First-principles data

GGA-PBE predicts that a neutral Al vacancy (V_Al) in ordered Sc0.5Al0.5N [Pna21, #33] (32-atom cell, from the pure elements) (remark: doubtful: it includes the strain energy of another functional's geometry) has an energy of formation of 9.07 eV.

PET-OMat-S (machine-learned potential) gives a neutral Th-on-Rh antisite (Th_Rh) in L12 ThRh3 (32-atom cell, Th-rich) an energy of formation of -0.20 eV.

SevenNet-l3i5 (machine-learned potential) gives a neutral O interstitial in SiO2 [P-1] (36-atom cell, O-rich) an energy of formation of 2.15 eV.

PET-OMat-S (machine-learned potential) gives a neutral Nb-on-Mo antisite (Nb_Mo) in niobium molybdenum carbide (NbMoC2) [P-3m1, #164] (36-atom cell, from the pure elements) an energy of formation of -0.33 eV.